First-principles data

When a (11-20) film of WHfC (about 8 Å thick, with Ta for the outermost Hf) is calculated with r2SCAN, the density of states within about 0.2 eV of the Fermi level is 0.507 states/eV per atom. We ran PBEsol on PtNiCuAl3 (space group P4mm) and found that its density of states within about 0.2 eV of the Fermi level is 0.297 states/eV per atom. We ran HSE06 on neutral S(i) in Zn2CdBeS4 (space group P3m1) (32-atom cell) and found that its calculated widest gap near the Fermi level is 2.960 eV and its calculated gap between filled and empty levels is 2.960 eV. When B1 cadmium monoxide is calculated with PBEsol, the density of states within about 0.2 eV of the Fermi level is 0.045 states/eV per atom. When neutral P(i) in GaIn2B3N3P3 (space group P31m) (36-atom cell, from the pure elements) is calculated with MACE-MPA-0 (machine-learned potential), the formation energy is 1.99 eV. When neutral V(Ca) in scheelite-type calcium selenate (24-atom cell, from the pure elements) is calculated with r2SCAN, the formation energy is 12.11 eV. When C (space group Fd-3m) is calculated with HSE06@PBE, the calculated smallest direct gap is 6.943 eV. In experiments on C (Fd-3m), the smallest direct gap is 7.4 eV (diamond, 300 K). When the (0 1 0) face of NbTaO5 (space group P2_1/m) (3.8 Å film) is calculated with PBEsol, the mean distance to the nearest neighbour is 1.848 Å, the distance between the film's outermost nuclei is 2.232 Å and the shortest distance between two atoms is 1.808 Å. We ran LDA on the (11-20) face of ferroelectric lithium metaniobate (10.4 Å film) and found that its electron affinity is 3.86 eV. Experimentally, LiNbO3 (R3c) has an electron affinity of 1.5 eV. We ran PET-OMat-S+D3(BJ) (machine-learned potential) on a sheet of W2MoS6 (space group Cm) (1 layer) and found that its formation energy is -0.88 eV per atom. When a sheet of ordered MoS1.5Se0.5 (space group Pm) (1 layer) is calculated with LDA (remark: doubtful), the electron affinity is 4.63 eV. We ran PBE on GaAl2P3 (space group P3m1) and found that its lattice constant a is 3.894 Å, its lattice constant c is 9.532 Å, its density is 2.874 g/cm³, its mean distance to the nearest neighbour is 2.382 Å and its shortest distance between two atoms is 2.380 Å. When neutral V(Al) (site 6 of 10) in Al10Co3PtRh (space group Pm) (30-atom cell, from the pure elements) is calculated with PBE (remark: doubtful: it includes the strain energy of another functional's geometry), the formation energy is 1.78 eV. We ran HSE06+D3(BJ) on the (11-20) face of BiAgAsI (space group R3m) (8.3 Å film) (remark: doubtful: the cells may differ in a second way, such as a distortion that only some of them made, so their differences needn't come from the stated change) and found that its calculated smallest direct gap is 1.067 eV. When the (10-10) face of hexagonal rhenium diboride (5.0 Å film) is calculated with r2SCAN+D3(BJ)-ATM, the density of states within about 0.2 eV of the Fermi level is 0.300 states/eV per atom. When the (11-20) surface of InGaZnO4 (space group R3m) (5.0 Å film) is calculated with PBEsol (remark: doubtful: the cells may differ in a second way, such as a distortion that only some of them made, so their differences needn't come from the stated change), the surface energy is 1.23 J/m². We ran LDA on a sheet of α-argentic fluoride (space group Pbca) (2 layers) and found that its density of states within about 0.2 eV of the Fermi level is 0.549 states/eV per atom. When a (001) film of HfC (about 9 Å thick) is calculated with PBE, the lattice constant a is 3.286 Å, the mean distance to the nearest neighbour is 2.273 Å and the height between the outermost atoms is 6.977 Å. We ran PBEsol on RuIn8P6As3 (space group Cm) (middle pair) and found that its lattice constant a is 15.41 Å, its lattice constant b is 12.45 Å, its lattice constant c is 9.898 Å and its shortest distance between the two Ru atoms is 5.912 Å. We ran r2SCAN on the (1 0 0) face of ordered Si0.5Ge0.5 (space group Ama2) (7.8 Å film, hydrogen-capped) and found that its ionization energy is 4.71 eV. When Al3P2As (space group Cm) is calculated with PBE, the lattice constant a is 20.51 Å, the lattice constant b is 3.951 Å, the lattice constant c is 6.839 Å and the β of the conventional cell is 109.4 °. When the (1 1 0) face of monoclinic Nb6C5 (13.6 Å film) is calculated with PET-OMAD-S (machine-learned potential), the surface energy is 2.79 J/m². When Ti3GeO8 (space group P3m1) is calculated with PBEsol, the volume is 23.4 Å³ per atom. We ran LDA on the (110) surface of zinc-blende GaSb (space group F-43m) (17.3 Å film) and found that its ionization energy is 4.55 eV. In experiments on it, the ionisation energy is 4.76 eV (single crystal, (110) face, photoelectric threshold).